DFT results

ωB97M-V//ωB97X-D3(BJ) predicts that the gas-phase oxygen transfer Cu(acac) + N2O → CuO(acac) + N2 (acac: acetylacetonate) (remark: this method missed its lab check on activation energies; a far lower saddle may exist) has a H(TS) − H(separated reactants) at 298 K for triplet step 1 of 2 of 129.7 kJ/mol.

PBE0-D3(BJ)//ωB97X-D3(BJ) predicts that the gas-phase insertion Ru(CH3)Cp(CO)2 + SiF2 → Ru(SiF2CH3)Cp(CO)2 (remark: the same calculation in ωB97M-V missed its lab check on activation energies; one step's saddle wasn't found in DFT) has a relative enthalpy ΔH of the singlet TS in step 1 of 2 at 298 K (separated reactants as zero) of 61.2 kJ/mol.

PW6B95-D3(BJ)//ωB97X-D3(BJ) predicts that the gas-phase ligand exchange Mo(CH2CHCH2)Cp(CO)2 + AlI3 → MoCpI(CO)2 + Al(CH2CHCH2)I2 (remark: not checked against measurements) has a relative enthalpy ΔH of the singlet TS in step 1 of 2 at 298 K (separated reactants as zero) of 32.3 kJ/mol.

ωB97M-V//ωB97X-D3(BJ) gives the gas-phase ligand exchange MoH2(EtCp)2 + AlH3 → MoH3(EtCp) + AlH2(EtCp) (remark: not checked against measurements) a relative enthalpy ΔH of the singlet TS in step 1 of 2 at 298 K (separated reactants as zero) of 85.8 kJ/mol.

PBE0-D3(BJ)//ωB97X-D3(BJ) gives the gas-phase protolysis Ti(CH3)2Cp2 + HI → Ti(CH3)2CpI + CpH (remark: the same calculation in ωB97M-V missed its lab check on activation energies) a relative enthalpy ΔH of the singlet TS in step 1 of 2 at 298 K (separated reactants as zero) of 76.8 kJ/mol.

PBE0-D3(BJ)//ωB97X-D3(BJ) gives the gas-phase silylation Ir(EtCp)(CO)2 + SiH4 → Ir(SiH3)(CO)2 + EtCpH (EtCpH: 1-ethylcyclopentadiene) (remark: not checked against measurements) a relative enthalpy ΔH of the singlet TS in step 2 of 2 at 298 K (separated reactants as zero) of 108.5 kJ/mol.

PW6B95-D3(BJ)//ωB97X-D3(BJ) gives the gas-phase ligand exchange NbH3Cp2 + AlCl3 → NbH3CpCl + AlCpCl2 (remark: not checked against measurements) a relative enthalpy ΔH of the singlet TS in step 2 of 2 at 298 K (separated reactants as zero) of 39.3 kJ/mol.

ωB97M-V//ωB97X-D3(BJ) predicts that the reaction IrCl₃(g) + SiH₂Cl₂(g) → Ir(SiHCl₂)Cl₂(g) + HCl(g) (remark: not checked against measurements; strong spin-orbit coupling is left out) has a H(TS) − H(separated reactants) at 298 K for triplet step 2 of 2 of -48.1 kJ/mol.

r2SCAN-D4//ωB97X-D3(BJ) gives the gas-phase ligand-exchange reaction Rh(hfac)(CO)₂ + AlH(CH₃)₂ → RhH(CO)₂ + Al(hfac)(CH₃)₂ (hfac: hexafluoroacetylacetonate) (remark: not checked against measurements) a relative enthalpy ΔH of the singlet TS in step 2 of 2 at 298 K (separated reactants as zero) of -121.6 kJ/mol.

r2SCAN-D4//ωB97X-D3(BJ) gives the exchange reaction In(C₂H₅)₂F(g) + Zn(C₂H₅)₂(g) → In(C₂H₅)₃(g) + Zn(C₂H₅)F(g) (remark: not checked against measurements; the saddle lies below the separated products; part of the path wasn't followed, so the barrier may be higher) an enthalpy of the singlet transition state relative to the separated reactants at 298 K of -56.7 kJ/mol.

PW6B95-D3(BJ)//ωB97X-D3(BJ) gives the gas-phase oxidative addition Rh(EtCp) + H2S → RhH(EtCp)(SH) (remark: the same calculation in ωB97M-V missed its lab check on activation energies) a H(TS) − H(separated reactants) at 298 K for triplet step 1 of 2 of -90.0 kJ/mol.

PBE0-D3(BJ)//ωB97X-D3(BJ) predicts that the exchange reaction B(CH₂CH₃)(CH₃)₂(g) + Zn(C₂H₅)₂(g) → B(CH₂CH₃)₂(CH₃)(g) + Zn(C₂H₅)(CH₃)(g) (remark: not checked against measurements) has a relative enthalpy ΔH of the singlet TS in step 1 of 2 at 298 K (separated reactants as zero) of 9.6 kJ/mol.